Calculated properties

- V3Mo2 (R-3m), (11-20) surface, 6.3 Å film: PET-MAD-S 1.6 (machine-learned potential) surface energy 2.96 J m-2
- (11-20) Sr2YSbO6 surface (R-3), 8.8-Å-thick slab: r2SCAN surface energy 1.30 J m-2
- TaCu2Al (P4mm), (110) surface, 9.9 Å film: PBEsol surface energy 2.14 J m-2
- Au2GaSn2 (Cmc21), (010) surface, 6.5 Å film: r²SCAN+SOC (remark: doubtful: it includes the strain energy of another functional's geometry) surface energy 0.63 J m-2
- (11-20) VHfNbC3 surface (P3m1), 4.7-Å-thick slab: r²SCAN+rVV10+SOC (remark: doubtful: it includes the strain energy of another functional's geometry) surface energy 3.76 J m-2
- (11-20) TiTaW surface (P3m1), 11.3-Å-thick slab: r2SCAN surface energy 2.61 J m-2
- calcium nitride hydride (Ca2NH) (R-3m), (11-20) slab, 10.6-Å-thick slab: HSE06 surface energy 1.23 J m-2
- (110) MgRuRhSi surface (F-43m), 6.3-Å-thick slab: HSE06 (remark: doubtful: it includes the strain energy of another functional's geometry) surface energy 1.97 J m-2
- (010) orthorhombic zinc germanium nitride surface (Pna21), 9.6-Å-thick slab: PBEsol surface energy 1.82 J m-2
- (110) Mn2AlSi surface (P4/mmm), 6.1-Å-thick slab: HISS (remark: doubtful: it includes the strain energy of another functional's geometry) surface energy -0.13 J m-2
- (001) AuAg surface (Imma), 16.2-Å-thick slab: MACE-MPA-0 (machine-learned potential) surface energy 0.83 J m-2
- La3As2S (P-3m1), (10-10) surface, 11.1 Å film: HSE06 (remark: doubtful: it includes the strain energy of another functional's geometry) surface energy 1.58 J m-2
- (11-20) AgAuCuSn surface (P3m1), 8.4-Å-thick slab: PET-OMat-S (machine-learned potential) surface energy 0.68 J m-2
- (10-10) Ba2PdSn6 surface (P-3m1), 11.9-Å-thick slab: r²SCAN+SOC surface energy 0.35 J m-2
- K2MgH4 (I4/mmm), (001) surface, 20.1 Å film: PBEsol+D3 (remark: doubtful: it includes the strain energy of another functional's geometry) surface energy 0.25 J m-2
- (11-20) PtCuAl surface (P-3m1), 8.5-Å-thick slab: EAM (force field) surface energy 1.54 J m-2
- (110) BaIrP surface (Cmce), 9.1-Å-thick slab: r2SCAN surface energy 0.88 J m-2
- (11-20) Ge2SeTe surface (R3m), 6.1-Å-thick slab: HSE06 surface energy 0.33 J m-2
- (010) Sr3Cd2P4 surface (C2/m), 6.4-Å-thick slab: LDA (remark: doubtful: it includes the strain energy of another functional's geometry) surface energy 1.02 J m-2
- Ca2AuGe2 (C2/m), (010) surface, 4.4 Å film: r2SCAN surface energy 1.00 J m-2
- TiMo4 (R-3m), (0001) surface, 13.6 Å film: LDA (remark: doubtful: it includes the strain energy of another functional's geometry) surface energy 3.31 J m-2
- (110) Cs2HfCl4Br2 surface (C2/m), 12.7-Å-thick slab: PBEsol surface energy 0.10 J m-2
- MnNi2 (I41/amd), (101) surface, 10.4 Å film: PET-OMat-S (machine-learned potential) surface energy 2.30 J m-2
- (110) NbAu2Zn3 surface (P4/mmm), 8.1-Å-thick slab: HISS (remark: doubtful: it includes the strain energy of another functional's geometry) surface energy 1.40 J m-2
- FrAsSe3 (P21), (100) surface, 14.8 Å film: PET-MAD-S 1.6 (machine-learned potential) surface energy 0.35 J m-2
- (001) MnAsSe surface (P21/c), 8.0-Å-thick slab: LDA (remark: doubtful: it includes the strain energy of another functional's geometry) surface energy 1.04 J m-2
- (010) MgCdSSe surface (Pm), 18.7-Å-thick slab: mBEEF (remark: doubtful: it includes the strain energy of another functional's geometry) surface energy 0.45 J m-2
- (110) Mg2Sc2MnS6 surface (C2/m), 15.7-Å-thick slab: optPBE-vdW (remark: doubtful: it includes the strain energy of another functional's geometry) surface energy 0.85 J m-2
- (110) β-cobalt pyrophosphate surface, 5.0-Å-thick slab: r²SCAN+rVV10 (remark: doubtful: it includes the strain energy of another functional's geometry) surface energy 0.79 J m-2
- (100) TaRu surface (Cmmm), 12.2-Å-thick slab: PET-OMat-S (machine-learned potential) surface energy 2.75 J m-2
- (101) Ti4IrAu surface (P4/mmm), 11.6-Å-thick slab: PET-MAD-S 1.6 (machine-learned potential) surface energy 2.29 J m-2
- (110) SrMgLaIn surface (F-43m), 5.6-Å-thick slab: PET-OMAD-S (machine-learned potential) surface energy 0.50 J m-2